We ran r2SCAN on IrCu₂In₃ (space group #12) and found that its near-Fermi-level density of states (DOS, window half-width ≈ 0.4 eV) is 0.301 states/eV per atom.

When As substituting for Se (site 3 of 6) in Ge8SSe6Te (space group P1) (1 in 12) is calculated with PBEsol, the unit cell dimension a is 3.891 Å, the length of lattice vector b is 7.037 Å, the unit-cell parameter c is 13.51 Å, the average distance from the impurity site to the 6 nearest atoms is 2.706 Å and the relative change in volume per atom is -1.097 %.

When ordered Ba₁.₅Ca₀.₅PdO₃ (space group #5) is calculated with r2SCAN, the calculated band gap Eg is 0.74 eV.

When the (11-20) surface of BaSrSbI (space group R3m) (7.3 Å film) is calculated with MS1 (remark: doubtful: it includes the strain energy of another functional's geometry), the surface energy γ is 0.53 J m⁻².

When Sc₄SiPS₂ (space group #119) is calculated with PBEsol, the C33 is 230.1 GPa, the C44 is 48.43 GPa, the Poisson's ratio (Voigt–Reuss–Hill average) is 0.227, the polycrystalline longitudinal elastic wave velocity vl is 7.336 km s⁻¹, the isotropic aggregate VS is 4.360 km s⁻¹ and the elastic-constant Debye temperature TD is 548.6 K.

We ran r2SCAN on Cd-site Na in ordered Cs₀.₅Rb₀.₅CdSb (space group #99) (sublattice concentration 1/8) and found that its substitution energy E_sub is -0.22 eV.

We ran r2SCAN+D4 on Se substituting for Br in Cs4Cl3Br (space group Pm-3m) (1 in 4) and found that its net μ_spin per cell is 1 μB and its largest on-site spin moment is 0.835 μB.

We ran mBEEF on Se-site P (next to 1 Ag and 3 Pt) in Pt₂AgSe₄ (space group #10) (sublattice concentration 1/16) (remark: doubtful: it includes the strain energy of another functional's geometry) and found that its substitution energy E_sub is 0.48 eV.

When scandium(III) chloride (space group #148) is calculated with PET-OMat-S+D3(BJ) (machine-learned potential), the ΔEf is -2.42 eV atom⁻¹. Experiment gives it a formation enthalpy of -221 kcal/mol (298 K, critical evaluation of experiments).

When Ni-site Pt in MnNiN₂ (space group #122) (sublattice concentration 1/8) is calculated with SevenNet-0 (machine-learned potential), the substitution energy E_sub is 1.02 eV.

We ran r2SCAN on ordered Mg₀.₅Hg₀.₅Te₀.₅Se₀.₅ (space group #6) and found that its ΔEf is -0.71 eV atom⁻¹.

When ordered Cd₀.₃₇₅Hg₀.₆₂₅O (space group #1) is calculated with SevenNet-l3i5+D3(BJ) (machine-learned potential), the alloy formation enthalpy from the Pnma parent compounds HgO and CdO is -3.724 meV atom⁻¹.